Simulation summary

atomic H adsorbed on Al/Rh-terminated RhAl(110) precovered with 3.0 N(CH3)2 per nm², 1.01 nm² cell by RPBE//rev-vdW-DF2 (remark: the same calculation in rev-vdW-DF2 missed its lab check on clean surfaces) → formation energy (against H2(g)) -0.35 eV, change in adsorption energy from the clean surface (positive if weaker) 0.01 eV
CCHCC on Al/Cu-terminated θ-CuAl₂(101) by rev-vdW-DF2 (remark: this method missed its lab check) → formation energy (against CH4(g) and H2(g)) 7.14 eV
CH3C(CH3)NC(CH3)NCH(CH2)CH2 adsorbed on Al-terminated NiAl(100) by rev-vdW-DF2 (remark: this method missed its lab check) → formation energy (against CH4(g), NH3(g) and H2(g)) 4.25 eV
Cu substituting for In near the a-HfO₂/a-In₃GaZn₂O₈ interface, 0.6 Å into the amorphous In3GaZn2O8 from interface 2, at a site bonded to 6 O, Fermi level at the VBM of amorphous In3GaZn2O8, against fcc Cu and tetragonal In by HISS (remark: one site in one model; includes a wider rearrangement of the stack; a hybrid's energy for a metal is a doubtful reference; not checked against measurements) → formation energy (charge +1) 2.41 eV
Rh(C2H4)2Cp adsorbed on Rh(211) precovered with 7.9 NH per nm², periodic surface cell of 1.78 square nanometres by r²SCAN+rVV10//rev-vdW-DF2 (remark: the same calculation in rev-vdW-DF2 missed its lab check on clean surfaces; the slab's lower magnetic state isn't used) → formation energy (against Rh(C2H4)2Cp(g)) -1.07 eV
SiHI₂ adsorbed on Si-terminated CoSi₂(111) precovered with 0.7 iPr-dad per nm², 1.49 nm² cell, iPr-dad: 1,4-diisopropyl-1,4-diazabutadiene by RPBE//rev-vdW-DF2 (remark: the same calculation in rev-vdW-DF2 missed its lab check on clean surfaces) → formation energy (against HI(g), SiH4(g) and H2(g)) -1.70 eV
N vacancy near the interface of SiO₂ on the polar faces of Al₀.₂₅Ga₀.₇₅N, 3.9 Å into the Al0.25Ga0.75N from interface 1, the metal face, (0001), of Al0.25Ga0.75N against SiO2, at a site bonded to 2 Al + 2 Ga, Fermi level at the VBM of Al0.25Ga0.75N, against N2 molecules by HSE (remark: one site in one model; includes a wider rearrangement of the stack; not converged with the cell's size; an unsure charge correction; not checked against measurements) → formation energy (charge +3) 0.34 eV
SiH₃SiH₂SiH₂ adsorbed on (112)-oriented, Si-terminated tetragonal WSi₂ after prior adsorption of 14.5 F atoms/nm², periodic surface cell of 1.24 square nanometres by rev-vdW-DF2 (remark: this method missed its lab check on clean surfaces; the surface itself rearranges; the layer rearranges into a higher form than its reference, and a lower one may exist; the layer has a lower arrangement that the search missed; may include a further rebuilding of the surface) → formation energy (against SiH4(g) and H2(g)) -0.19 eV, change in adsorption energy from the clean surface (positive if weaker) 0.88 eV
SiBrN(CH₃)₂/C49-TiSi₂(021) (Si-terminated, a < c < b) by r²SCAN+rVV10//rev-vdW-DF2 (remark: the same calculation in rev-vdW-DF2 missed its lab check) → formation energy (against CH4(g), NH3(g), SiH4(g), HBr(g) and H2(g)) -0.37 eV
CH3CNH adsorbed on Pt(111) by RPBE//rev-vdW-DF2 (remark: the same calculation in rev-vdW-DF2 missed its lab check) → formation energy (against CH4(g), NH3(g) and H2(g)) 2.38 eV
an O vacancy holding one H in amorphous In-Y oxide (In:Y = 5:1), mean over sites, Fermi level at the conduction band minimum, against ½O2 and ½H2 by HISS (remark: a learned potential made the glass; not checked against measurements) → formation energy (charge +1) 3.85 eV
vacancy on the Ga site near the interface of SiO₂ on both polar surfaces of GaN, GaN side of interface 1, 5.9 Å in, Ga-face GaN(0001) in contact with SiO₂, bonded to 4 N, EF at VBM of GaN, against α-Ga by HISS (remark: one site in one model; the defect moves or rebonds away from this site; not converged with the cell's size; an unsure charge correction; a hybrid's energy for a metal is a doubtful reference; not checked against measurements) → formation energy (charge +4) 4.29 eV, formation energy (charge +3) 4.85 eV